Simulation summary

transition-state theory on HSE06-D3(BJ)//r2SCAN+rVV10 run on dimerized Si(100)-(2×1) with one terminal Si-Cl bond per dimer atom, etch step (*Si)2(*SiCl)SiCl + HCl(g) → (*Si)2SiCl2 + *SiHCl (HCl breaking the Si-Si dimer bond; biaxially strained by -2%), in-plane cell area of 1.14 nm² (remark: r2SCAN+rVV10 missed its lab check on barriers) finished: log base 10 of the number of barrier crossings per second per open site from the gas at 25 °C and 1 Torr = -27.4, log base 10 of the number of barrier crossings per second per open site from the gas at 250 °C and 1 Torr = -14.6, log base 10 of the number of barrier crossings per second per open site from the gas at 600 °C and 1 Torr = -7.7, log10 k (k in s⁻¹, reaction from the adsorbed state, 25 °C) = -21.7, log10 k (k in s⁻¹, reaction from the adsorbed state, 250 °C) = -7.9
r2SCAN run on amorphous phase of InGaZnO4 (270 K/ps quench), Zn atom (bonded to 4 O at 1.88 to 2.19 Å), quenched, defect-free, sample ID 3 (remark: such values missed their lab check; a learned potential made the glass) finished: ⁶⁷Zn NMR quadrupolar coupling parameter C_Q = -23.1 MHz, ηQ = 0.88
r2SCAN on HSE06 geometries run on monoclinic hafnium(IV) oxide, Al_Hf-F_O associate, charge +1, spin 1/2, on the O site with 3 Hf at a mean 2.08 Å, about C1 symmetry, nucleus: O with 3 Hf at 2.05 to 2.15 Å, 2.67 Å from the atom with the most spin (remark: a lower, rearranged state exists; in a test radical the isotropic part was over 25% off the all-electron value) finished: isotropic ¹⁷O HFCC = -13.9 MHz, ¹⁷O dipolar hyperfine coupling T (A∥ = a_iso + 2T) = -14.1 MHz
r2SCAN run on interstitial H near the Al2O3/GaN(0001) interface, interface 2: amorphous Al2O3 on the (000-1) N-terminated face of GaN, site 4.6 Å into the Al2O3, bonded to 1 O at q = +1, to 1 Al at q = -1 (remark: one site in one model; its depth differs with its charge; the same calculation in HSE06 missed its lab check) finished: Et − Ev (+1/-1), GaN = 2.20 eV
ωB97X-D3(BJ) run on gaseous Si(tBu)Cl2, name: (tert-butyl)dichlorosilicon finished: r(Si-C) (center to ligand) = 1.900 Å, r(Si-Cl) (center to ligand) = 2.060 Å, ∠C–Si–Cl = 110 deg, θ_Cl-Si-Cl = 108 deg
r2SCAN+rVV10 run on hydrogenated amorphous silicon nitride (SiN:H) with 20% H (modelled as Si44N62H26), reaction Si-N + H2 → Si-H + H-N of one molecule with one Si-N bond, at one 1.71 Å bond picked as typical, with the attacked Si bonded to 4 N, and the leaving N to 3 Si at angles of 111° and 131° to the bond (remark: the glass is a bond-switching model; the attacked bond doesn't fully break) finished: ZPE correction to the reaction energy (from the gas-phase molecule and pristine glass) = 0.29 eV
r2SCAN+rVV10 run on aluminum (110) surface, bare before adsorption, with 4.4 × 10¹⁴ Br atoms/cm² adsorbed, cell area 0.90 nm² (remark: from a provisional projection) finished: initial-state average ICOHP of the back bonds to Al left unbroken, for surface Al that gains 1 added Br neighbors = -2.21 eV, bond-averaged ICOHP for intact back bonds from surface Al with 1 added Br to neighboring Al, after modification = -2.04 eV
RPBE//r2SCAN+rVV10 run on clean Cu(111), inhibitor layer of CF3COOH (bound by CF3COOH → C2O2F3* + ½ H2), supercell area of 1.48 nm² (remark: r2SCAN+rVV10 missed its lab check on layers' densities and losses) finished: areal density at saturation (limit: no sites left, or further molecules bound more than 0.5 eV less strongly than the first) = 4.0 molecules per nm²